Formula, Symmetry, Functional, Atomic volume [A^3/atom]
Bi4OTe3IF3, P3m1, DFT (r2SCAN), 26